Computed values

Calculations on an O atom (bonded to 2 Ga and 1 Zn at 1.81 to 1.91 Å) in amorphous oxide of Ga and Zn in the atomic ratio 2:1 (quenched sample no. 7, free of defects) with r²SCAN with semicore states (remark: such values missed their lab check; a learned potential made the glass) yield a nuclear quadrupole coupling constant C_Q of ¹⁷O of 5.43 MHz.
With LAK on r²SCAN geometries, we obtain for an O atom (bonded to 1 In and 2 Zn at 1.94 to 2.06 Å) in amorphous In-Ga-Zn oxide (In:Ga:Zn = 2:1:3) (defect-free, quenched sample 4) (remark: such values missed their lab check; a learned potential made the glass) a nuclear quadrupole coupling constant C_Q of ¹⁷O of -3.24 MHz.